Simulation summary

Compound & Case & Method & Remark & Result \\
\hline
TiO₂(110) (rutile, initially clean) + 5.2 HCl(ads) per nm² & 1.15 nm² cell & r²SCAN+rVV10 & a rebuilt layer, which a real surface needn't reach; sensitive to the slab's thickness & Q_Bader (mean, before modification) of surface O that ends up bonded to 1 added H -1.04 e; post-modification mean Bader charge of surface O bound to 1 added H -1.22 e; mean interatomic distance, prior to modification, along the O–Ti back bonds that stay intact, for surface O binding 1 added H 1.818 Å; d_bb(O–Ti), mean over intact back bonds, after modification, surface O bonded to 1 added H 1.977 Å \\
Cl/β-Si₃N₄(101̄0) (3.0 adatoms per nm² on the initially bare surface) & 1.32 nm² cell & r²SCAN+rVV10 & a rebuilt layer, which a real surface needn't reach & Q_Bader (mean, before modification) of surface Si that ends up bonded to 1 added Cl 3.11 e; post-modification mean Bader charge of surface Si bound to 1 added Cl 3.18 e; mean interatomic distance, prior to modification, along the Si–N back bonds that stay intact, for surface Si binding 1 added Cl 1.666 Å; d_bb(Si–N), mean over intact back bonds, after modification, surface Si bonded to 1 added Cl 1.730 Å \\
initially bare Si0.5Ge0.5(100), with buckled dimers (p(2×2)), after adsorbing 6.5 HCl per nm² & 1.23 nm² cell & r²SCAN+rVV10 & a rebuilt layer, which a real surface needn't reach; one random arrangement of the alloy & Q_Bader (mean, before modification) of surface Si that ends up bonded to 1 added H 0.10 e; post-modification mean Bader charge of surface Si bound to 1 added H 0.87 e; initial average length of the back bonds to germanium and silicon left intact by the modification, for surface silicon that binds 1 of the introduced hydrogen atoms 2.386 Å; average length of intact back bonds to Ge and Si after modification, for surface Si bonded to 1 added H 2.374 Å \\
HBr/m-HfO₂(1̄11) at a coverage of 10.7 HBr per nm², starting from the clean surface & 1.31 nm² cell & r²SCAN+rVV10 & a rebuilt layer, which a real surface needn't reach & Q_Bader (mean, before modification) of surface Hf that ends up bonded to 1 added Br 2.69 e; post-modification mean Bader charge of surface Hf bound to 1 added Br 2.67 e; mean interatomic distance, prior to modification, along the Hf–O back bonds that stay intact, for surface Hf binding 1 added Br 2.153 Å; d_bb(Hf–O), mean over intact back bonds, after modification, surface Hf bonded to 1 added Br 2.125 Å \\
amorphous SiO₂ with free OH (rearranged, 2.8 HF adsorbed per nm²) & 1.45 nm² cell & r²SCAN+rVV10 & a rebuilt layer, which a real surface needn't reach; one patch of a glass that a learned potential made & Q_Bader (mean, before modification) of surface Si that ends up bonded to 1 added F 3.34 e; post-modification mean Bader charge of surface Si bound to 1 added F 3.37 e; mean interatomic distance, prior to modification, along the Si–O back bonds that stay intact, for surface Si binding 1 added F 1.632 Å; d_bb(Si–O), mean over intact back bonds, after modification, surface Si bonded to 1 added F 1.612 Å \\
initially bare NiAl(110), after adsorbing 8.7 Cl per nm² & 0.92 nm² cell & r²SCAN+rVV10 & - & Q_Bader (mean, before modification) of surface Ni that ends up bonded to 1 added Cl -1.81 e; post-modification mean Bader charge of surface Ni bound to 1 added Cl -1.55 e; mean interatomic distance, prior to modification, along the Ni–Al back bonds that stay intact, for surface Ni binding 1 added Cl 2.448 Å; d_bb(Ni–Al), mean over intact back bonds, after modification, surface Ni bonded to 1 added Cl 2.448 Å \\
AlN(10-10), with one F on each top Al and one H on each top N, after replacing 6.5 N per nm² by 3 F each & 0.93 nm² cell & r²SCAN+rVV10 & a rebuilt layer, which a real surface needn't reach & Q_Bader (mean, before modification) of surface Al that ends up bonded to 1 added F 2.50 e; post-modification mean Bader charge of surface Al bound to 1 added F 2.52 e; mean interatomic distance, prior to modification, along the Al–N back bonds that stay intact, for surface Al binding 1 added F 1.888 Å; d_bb(Al–N), mean over intact back bonds, after modification, surface Al bonded to 1 added F 1.860 Å \\
TiN(100) from a bare start, with 5.6 N per nm² substituted, each by 3 Cl & 0.71 nm² cell & r²SCAN+rVV10 & a rebuilt layer, which a real surface needn't reach & Bader charge before modification (mean), lifted surface Ti bonded to 5 added Cl 1.84 e; Bader charge after modification (mean), lifted surface Ti bonded to 5 added Cl 1.84 e \\
surface obtained from bare a-Al₂O₃ by exchanging 5.4 O per nm² for 2 Cl apiece & 1.11 nm² cell & r²SCAN+rVV10 & a rebuilt layer, which a real surface needn't reach; one patch of a glass that a learned potential made & Q_Bader (mean, before modification) of surface Al that ends up bonded to 1 added Cl 2.57 e; post-modification mean Bader charge of surface Al bound to 1 added Cl 2.56 e; mean interatomic distance, prior to modification, along the Al–O back bonds that stay intact, for surface Al binding 1 added Cl 1.798 Å; d_bb(Al–O), mean over intact back bonds, after modification, surface Al bonded to 1 added Cl 1.818 Å \\
otherwise bare NiSi(010) slab (Pnma, with b the smallest lattice parameter) carrying 14.2 Br adatoms per nm² & 1.13 nm² cell & r²SCAN+rVV10 & a rebuilt layer, which a real surface needn't reach; the starting surface has a lower form & Q_Bader (mean, before modification) of surface Si that ends up bonded to 1 added Br 0.29 e; post-modification mean Bader charge of surface Si bound to 1 added Br 0.96 e; initial average length of the back bonds to nickel and silicon left intact by the modification, for surface silicon that binds 1 of the introduced bromine atoms 2.365 Å; average length of intact back bonds to Ni and Si after modification, for surface Si bonded to 1 added Br 2.303 Å \\
initially bare wurtzite ZnO(101̄0) after O → 2 F substitution of 6.0 O per nm² & 1.34 nm² cell & r²SCAN+rVV10 & - & Bader charge before modification (mean), lifted surface Zn bonded to 3 added F 1.24 e; Bader charge after modification (mean), lifted surface Zn bonded to 3 added F 1.44 e \\
InP(110) (initially clean) + 2.0 HF(ads) per nm² & 1.47 nm² cell & r²SCAN+rVV10 & a rebuilt layer, which a real surface needn't reach & Q_Bader (mean, before modification) of surface In that ends up bonded to 1 added F 0.89 e; post-modification mean Bader charge of surface In bound to 1 added F 1.15 e; mean interatomic distance, prior to modification, along the In–P back bonds that stay intact, for surface In binding 1 added F 2.525 Å; d_bb(In–P), mean over intact back bonds, after modification, surface In bonded to 1 added F 2.556 Å \\
initially bare Cu(110), after adsorbing 1.4 Cl per nm² & 0.72 nm² cell & r²SCAN+rVV10 & - & Q_Bader (mean, before modification) of surface Cu that ends up bonded to 1 added Cl 0.00 e; post-modification mean Bader charge of surface Cu bound to 1 added Cl 0.21 e; starting mean length of the surviving Cu–Cu back bonds at surface Cu to which 1 added Cl will be bonded 2.474 Å; final mean length of surviving Cu–Cu back bonds at surface Cu coordinated by 1 added Cl 2.517 Å \\
a rearranged form of bare β-Ga2O3(010), after adsorbing 5.1 HF per nm² & 1.37 nm² cell & r²SCAN+rVV10 & a rebuilt layer, which a real surface needn't reach & Q_Bader (mean, before modification) of surface Ga that ends up bonded to 1 added F 1.92 e; post-modification mean Bader charge of surface Ga bound to 1 added F 2.02 e; mean interatomic distance, prior to modification, along the Ga–O back bonds that stay intact, for surface Ga binding 1 added F 1.968 Å; d_bb(Ga–O), mean over intact back bonds, after modification, surface Ga bonded to 1 added F 1.907 Å \\
initially bare Ru(0001), after adsorbing 23.8 F per nm² & 0.76 nm² cell & r²SCAN+rVV10 & a rebuilt layer, which a real surface needn't reach & Q_Bader (mean, before modification) of surface Ru that ends up bonded to 1 added F -0.04 e; post-modification mean Bader charge of surface Ru bound to 1 added F 0.39 e; starting mean length of the surviving Ru–Ru back bonds at surface Ru to which 1 added F will be bonded 2.657 Å; final mean length of surviving Ru–Ru back bonds at surface Ru coordinated by 1 added F 2.636 Å \\
GaN(0001), with OH on three in four of the top Ga atoms and H2O on the rest, after replacing 5.7 OH per nm² by Cl & 1.05 nm² cell & r²SCAN+rVV10 & a rebuilt layer, which a real surface needn't reach; the polar slab has an unscreened field; the starting surface has a lower form & Q_Bader (mean, before modification) of surface Ga that ends up bonded to 1 added Cl 1.74 e; post-modification mean Bader charge of surface Ga bound to 1 added Cl 1.66 e; mean interatomic distance, prior to modification, along the Ga–N back bonds that stay intact, for surface Ga binding 1 added Cl 1.936 Å; d_bb(Ga–N), mean over intact back bonds, after modification, surface Ga bonded to 1 added Cl 1.945 Å \\
initially clean Si(100)-p(2×2) with buckled dimers after adsorption of 8.5 Br atoms per nm² & 1.18 nm² cell & r²SCAN+rVV10 & a rebuilt layer, which a real surface needn't reach & Bader charge before modification (mean), lifted surface Si bonded to 3 added Br -0.36 e; Bader charge after modification (mean), lifted surface Si bonded to 3 added Br 1.91 e \\
F-substituted m-ZrO₂(1̄11), initially bare, with 10.5 O per nm² removed and 2 F added for each & 1.33 nm² cell & r²SCAN+rVV10 & a rebuilt layer, which a real surface needn't reach & Bader charge before modification (mean), lifted surface Zr bonded to 7 added F 2.65 e; Bader charge after modification (mean), lifted surface Zr bonded to 7 added F 2.88 e \\
fluorinated rutile SnO₂(110) (4.7 terminal F/nm², 4.7 bridging F/nm²) after replacement of 1.6 O/nm² with 2 F each & 1.29 nm² cell & r²SCAN+rVV10 & a rebuilt layer, which a real surface needn't reach; sensitive to the slab's thickness & Bader charge before modification (mean), lifted surface Sn bonded to 2 added F 2.68 e; Bader charge after modification (mean), lifted surface Sn bonded to 2 added F 2.76 e; mean length of the intact back bonds to F, O before the modification (lifted surface Sn bonded to 2 F of the added atoms) 2.059 Å; mean length of the intact back bonds to F, O after the modification (lifted surface Sn bonded to 2 F of the added atoms) 2.058 Å \\
F-covered Al(100) at a coverage of 12.6 F atoms/nm², starting from the clean surface & 1.27 nm² cell & r²SCAN+rVV10 & a rebuilt layer, which a real surface needn't reach & Bader charge before modification (mean), lifted surface Al bonded to 6 added F 0.00 e; Bader charge after modification (mean), lifted surface Al bonded to 6 added F 2.65 e; bond length d_avg before modification (unbroken backbonds to Al neighbors, lifted surface Al coordinated to 6 added F) 2.820 Å; post-modification mean bond distance of intact back bonds to Al for lifted surface Al coordinated by 6 added F 2.820 Å \\
surface obtained from bare a-InGaZnO₄ by exchanging 0.9 O per nm² for 2 F apiece & 1.16 nm² cell & r²SCAN+rVV10 & one patch of a glass that a learned potential made & Q_Bader (mean, before modification) of surface In that ends up bonded to 1 added F 1.88 e; post-modification mean Bader charge of surface In bound to 1 added F 1.94 e; mean interatomic distance, prior to modification, along the In–O back bonds that stay intact, for surface In binding 1 added F 2.101 Å; d_bb(In–O), mean over intact back bonds, after modification, surface In bonded to 1 added F 2.093 Å \\